{"compound": "cubic CuKFr2F6", "space_group": "Fm-3m, No. 225", "method": "r2SCAN", "occupation n_3p per K atom": 6.0, "band center ε_3p − E_VBM of occupied K states [eV]": -10.30, "occupation n_3d per Cu atom": 8.7, "band center ε_3d − E_VBM of occupied Cu states [eV]": -2.92, "occupation n_2p per F atom": 5.7, "band center ε_2p − E_VBM of occupied F states [eV]": -1.44}
{"compound": "tetragonal AgCu3Mg4", "space_group": "P4/mmm, No. 123", "method": "r2SCAN", "occupation n_3d per Cu atom": 9.9, "occupied Cu 3d band center relative to the Fermi level [eV]": -3.12, "occupation n_4d per Ag atom": 9.9, "occupied Ag 4d band center relative to the Fermi level [eV]": -5.62}
{"compound": "triclinic Ti3Mn5Ca5Sr3O24", "space_group": "P1, No. 1", "method": "r²SCAN+U", "occupation n_3d per Mn atom": 4.8, "band center ε_3d − E_VBM of occupied Mn states [eV]": -4.00, "occupation n_3d per Ti atom": 1.9, "band center ε_3d − E_VBM of occupied Ti states [eV]": -3.21, "occupation n_2p per O atom": 5.1, "band center ε_2p − E_VBM of occupied O states [eV]": -2.22}
{"compound": "monoclinic Al19Co6U2", "space_group": "C2/m, No. 12", "method": "r2SCAN", "occupation n_6d per U atom": 3.1, "occupied U 6d band center relative to the Fermi level [eV]": -3.00, "occupation n_5f per U atom": 3.0, "occupied U 5f band center relative to the Fermi level [eV]": -0.53, "occupation n_3d per Co atom": 8.1, "occupied Co 3d band center relative to the Fermi level [eV]": -2.05}